Formula & System & Method & Remark & Result \\
\hline
ytterbium ruthenate pyrochlore(111) slab & top layer 3 O, then O & DFT (r2SCAN) & - & work function Φ 5.98 eV \\
monoclinic hafnium dioxide & complex formed by S substituting for O and W substituting for Hf & hybrid DFT (HSE06) & a level of S_O–W_Hf may be missing & transition level (+4/+2) above E$_{v}$ 1.49 eV; transition level (+4/+2) below E$_{c}$ 4.19 eV; double donor level (+2/+1) above E$_{v}$ 2.75 eV; double donor level (+2/+1) below E$_{c}$ 2.94 eV; donor level (+1/0) above E$_{v}$ 3.24 eV; donor level (+1/0) below E$_{c}$ 2.44 eV \\